Simulation summary

[transition-state theory on r2SCAN+rVV10] a-MgSiO3, reaction Mg-O + H2O → Mg-OH + H-O of one molecule with one Mg-O bond, at one 1.97 Å bond picked for a low transition state and for a low product, with the attacked Mg bonded to 4 O, and the leaving O to 1 Si and 2 Mg at angles of 91° and 141° to the bond (remark: not checked against measurements; a learned potential made the glass; other bonds change too; the search is unsure in glasses with a metal; rough, as the saddle's unstable mode wasn't resolved; the attacked bond doesn't fully break; a higher saddle may lie on the way; no tunnelling or back reaction): log10 rate coefficient (s⁻¹, molecule already at the bond, 400 °C) = 6.6, log10 of the reaction rate per bond in s⁻¹ at 400 °C, in equilibrium with the gas at 1 bar = 6.6, log10 rate coefficient (s⁻¹, molecule already at the bond, 900 °C) = 9.3, log10 of the reaction rate per bond in s⁻¹ at 900 °C, in equilibrium with the gas at 1 bar = 7.4
[HSE06 ΔSCF on r2SCAN geometries] amorphous InGaZnO_x (In/Ga/Zn molar ratio 5/1/6), Zn atom (neighbours O at 1.95, 1.99, 2.01 and 2.06 Å; H at 1.86 Å; nearest metal Zn at 2.85 Å; 1.86 Å from the defect) at interstitial H (charge -1; as H on metal; nearest metals Zn at 1.9 Å, In at 2.0 Å, In at 2.2 Å, Zn at 3.2 Å and Ga at 3.3 Å) (remark: not checked against measurements; a learned potential made the glass; usually not the lowest form at this charge; without the cell's charged background, about 0.2 eV higher per unit of positive charge): Zn 2p XPS binding energy shift vs. the mean over Zn atoms in the defect-free film = -0.18 eV
[DD-r2SCAN] OZn, v_Zn–N_O pair, in its lowest form at each charge (remark: not checked against measurements): defect relaxation volume in charge state +1 at EF = E_VBM = 12.9 Å³, relaxation volume of the defect with charge +1, electron chemical potential at the CBM = 15.4 Å³, dE_f/dε_∥ ((001) biaxial strain, tension positive, charge state +1, EF = E_VBM) = -145 meV/%, strain derivative of the defect formation energy for uniaxial stress along [100] (tensile strain positive), charge state +1, EF at the VBM, minimum over defect orientations = -58 meV/%, max. dE_f/dε over orientations (uniaxial stress ∥ [100], tensile ε > 0, q = +1, EF = E_VBM) = -25 meV/%
[PBEsol (partly with r2SCAN force constants) + T-matrix and Boltzmann transport] wurtzite AlN (P63mc), interstitial H, charge -1, no free-carrier scattering, 1e20 defects/cm³, averaged over directions (remark: the same calculation in r2SCAN missed its lab check on dopants that give free carriers; the defect's scattering is probably a little low): reduction in lattice thermal conductivity at 300 K = 23 %, 300 K thermal resistivity rise due to defects = 0.98 m K/kW
[PBE0-D3(BJ)] gaseous Ta(NEt)Cl3: r(Ta-N) between the central atom and the ligand = 1.737 Å, r(Ta-Cl) between the central atom and the ligand = 2.285 Å, partial charge on the central Ta from IAO population analysis = 1.27 e, net Bader charge on the Ta center = 2.46 e
[LAK on r2SCAN geometries] amorphous InGaZnO_x (In/Ga/Zn molar ratio 3/1/2), Ga atom (bonded to 4 O at 1.84 to 1.87 Å), defect-free, quenched sample 6 (remark: such values missed their lab check; a learned potential made the glass): C_Q(⁷¹Ga) = 8.7 MHz
[r2SCAN + a Boltzmann size-effect model] hexagonal MoP, averaged over orientations, single crystal with fully diffuse surfaces (remark: not checked against measurements; its bulk resistivity comes from a calculation that missed its lab check): resistivity at 295 K for a film thickness of 5 nm = 22.2 μΩ cm, resistivity at 295 K for a film thickness of 10 nm = 16.8 μΩ cm, resistivity at 295 K for a film thickness of 20 nm = 13.9 μΩ cm, resistivity at 295 K for a film thickness of 50 nm = 12.2 μΩ cm
[ωB97M-V/C-PCM//B3LYP-D4] aqueous cleavage of the Si-O bond of SiH(SiH3)2-OH (a cluster model of silicon) by HF2⁻, 3 further explicit waters, etchant at 1 mol/L, associative path (remark: this method missed its lab check; the change with temperature is unreliable): log₁₀(k_TST/s⁻¹) per bond (80 °C, [etchant] = 1 M) = 3.5
[DFT-r2SCAN] amorphous In-Zn oxide (In:Zn = 2:1), O atom (bonded to 3 In; 3.70 Å from the defect) at an O vacancy holding one H (charge +1; as H on metal; the missing O was bonded to 4 In; nearest metals In at 2.1 Å, In at 2.2 Å, In at 2.6 Å, In at 3.0 Å and In at 3.5 Å) (remark: such values missed their lab check; a learned potential made the glass): C_Q (e²qQ/h) of ¹⁷O = 2.34 MHz, electric field gradient asymmetry parameter = 0.68
[B2GP-PLYP-D3(BJ)//ωB97X-D3(BJ)] the gas-phase dissociative ionization e⁻ + Ni(NH2) → Ni + NH2⁺ + 2 e⁻ (remark: not checked against measurements; the double hybrid and the other functionals disagree; spin-contaminated; an electronic state is unsure): thermochemical threshold at 0 K = 12.86 eV
[DFT-PBEsol] wurtzite AlN with Mg on 16.7% of the cation sites and Ta on 8.33% of the cation sites, (0001) film at +3% biaxial strain, one quasi-random Al36Mg8Ta4N48 cell, uniform polarization reversal through the layered hexagonal structure (remark: the same calculation in r2SCAN+rVV10 missed its lab check; real films switch at far lower fields): homogeneous-switching coercive field from the path's steepest slope, forward = 12.1 MV/cm, intrinsic Ec from the steepest slope of the path (backward) = 10.7 MV/cm
[HSE06 on r2SCAN geometries] InGaZnO4 (amorphous, low density, 5.24 g/cm³), H atom (neighbours Ga at 1.65 Å (which has 3 O), Zn at 1.94 Å (3 O); nearest O at 2.58 and 2.74 Å) at an O vacancy holding one H (charge 0; as H on metal; the missing O was bonded to 1 In, 1 Ga and 1 Zn; nearest metals Ga at 1.9 Å, Zn at 2.3 Å, In at 2.3 Å, Zn at 2.7 Å and In at 3.2 Å) (remark: not checked against measurements; a learned potential made the glass; it may ionize in a larger cell; this form is never the stable one in HSE06): isotropic ¹H HFCC = 33.7 MHz, A_min(¹H) (hyperfine principal value of smallest magnitude) = 30.2 MHz, intermediate-magnitude principal value of the ¹H hyperfine tensor = 31.6 MHz, strongest principal hyperfine coupling to the hydrogen-1 nucleus = 39.3 MHz
[r2SCAN+rVV10//rev-vdW-DF2] Al(acac)(CH3)(ads) on NiAl(110) terminated by a mixed Al/Ni layer, acac: acetylacetonate (remark: the same calculation in rev-vdW-DF2 missed its lab check): formation energy ΔEf with respect to solid aluminum and gaseous CH4, H2O and H2 = 3.36 eV
[HSE06 (partly with r2SCAN force constants) + T-matrix and Boltzmann transport] α-Al2O3 (R-3c), point defect Na_Al, charge -2, no free-carrier scattering, averaged over directions (remark: the same calculation in r2SCAN missed its lab check on dopants that give free carriers; the defect's scattering is probably a little low): κ_lat(300 K) at a defect concentration of 1×10¹⁷ cm⁻³ = 37.3 W m-1 K-1, lattice component of the thermal conductivity at 300 K with 1 × 10¹⁸ defects per cm³ = 37.3 W m-1 K-1, phonon thermal conductivity at 300 K and a defect density of 1 × 10¹⁹ cm⁻³ = 36.7 W m-1 K-1, lattice heat conductivity for 1 × 10²⁰ defects per cubic centimetre at 300 K = 32.2 W m-1 K-1, lattice part of the thermal conductivity at 300 K with 1 × 10²¹ defects per cm³ = 20.2 W m-1 K-1
[ωB97M-V/C-PCM//B3LYP-D4] the aqueous cleavage of the Hf-O bond of Hf(OH)3-OSi(OH)3 (a cluster model of a silicate of Hf) by F⁻, 3 further explicit waters, etchant at 1 mol/L, a path on which the metal first binds the new group (remark: this method missed its lab check; includes the metal's uptake of water; the metal may hold too few waters; forms with a further bridge, which can be much lower, were left out): free energy of the pre-reaction complex with respect to the isolated reactants at 25 °C = -40.2 kJ mol⁻¹, Gibbs free energy of the first transition state (Hf-F bond formation) relative to the separated reactants at 25 °C = -20.4 kJ mol⁻¹, free-energy difference at 25 °C (first intermediate, with the bond intact and a non-water entering group attached to the metal, minus separated reactants) = -113.2 kJ mol⁻¹, Gibbs free energy of TS2 (2 H transfers) relative to the separated reactants at 25 °C = -73.6 kJ mol⁻¹, second-intermediate free energy referenced to the free reactants (bond not yet broken, entering group other than water bonded to the metal, 25 °C) = -84.3 kJ mol⁻¹, ΔG(TS3, Hf–O cleavage) vs. separated reactants at 25 °C = -51.9 kJ mol⁻¹
[DFT-r2SCAN] wurtzite AlN with In on 33.3% of the cation sites, (0001) film at -2% biaxial strain, one quasi-random Al32In16N48 cell, single domain (remark: not checked against measurements): elastic stiffness constant C11 = 354 GPa, elastic stiffness constant C12 = 152 GPa, elastic stiffness constant C13 = 108 GPa, elastic stiffness constant C33 = 376 GPa, elastic stiffness constant C44 = 84 GPa
[PBE0-D3(BJ)//ωB97X-D3(BJ)] gaseous FeF2(CO)4, name: tetracarbonyldifluoroiron (remark: a ground state's spin is unsure): electronic energy of the quintet relative to the singlet = 0.13 eV
[r2SCAN + Boltzmann transport with a constant relaxation time] fcc H2Sc, r2SCAN structure (remark: this method missed its lab check on Hall coefficients for a constant mean free path): weak-field ordinary Hall coefficient at 295 K = 0.089 ×10⁻¹⁰ m³/C
[r2SCAN-D4//ωB97X-D3(BJ)] gas-phase dissociation SnCl3(NHtBu) → SnCl3 + NHtBu (remark: not checked against measurements): bond dissociation energy (BDE) at 0 K = 2.59 eV
[PBE0-D3(BJ)] the gas-phase reaction MoO2F2 + H2 → MoO2HF + HF: imaginary frequency of the transition state (absolute value) = 816 cm-1, H-H distance of the breaking bond at the TS = 1.070 Å, r‡(Mo···F), breaking = 2.133 Å, length of the incipient F-H bond at the first-order saddle point = 1.115 Å, length of the incipient Mo-H bond at the first-order saddle point = 1.904 Å
[DFT-HSE06] tetragonal GeO2, point defect v_Ge, charge 0, spin 1, about Cs symmetry, nucleus: O with 1 O at 1.23 Å, part of the defect and with the most spin (remark: a lower, rearranged state exists; the state is in doubt; the ground state is unsure): PAW-sphere p spin population of the atom = 1.058 electrons
[r2SCAN+rVV10] hydrogenated a-SiCN containing 21 atom % H (Si46N32C26H28 supercell), one He atom, at one cell's bottleneck, in a ring of 9 Si, 5 C and 4 N atoms, centred 1.21 Å from the nearest atom of the undisturbed glass, closest contact He to H 1.74 Å, at the transition state (remark: the glass is a bond-switching model; bonds of the glass change): harmonic wavenumber ν̃ of the highest-frequency guest mode in a rigid glass matrix = 640 cm-1, ω_harm of the guest (2nd highest mode, fixed host) = 380 cm-1
[rev-vdW-DF2] elementary step CCCC* → 2C2* on NiSi(111) (Ni/Si-terminated) (remark: this method missed its lab check; the saddle has no imaginary mode on a rigid slab): barrier height from the adsorbed reactant to the transition state = 1.54 eV
[DD-PBE0 on HSE06 geometries] 4H-CSi (P6_3mc), point defect Fe_Si, 4H polytype, charge +2, spin 1, on the hexagonal site of Si, about C3v symmetry, nucleus: Fe with 4 C at 1.91 Å, part of the defect and with the most spin (remark: may be spin-contaminated): N↑ − N↓ in the atom's Voronoi cell = 2.447 electrons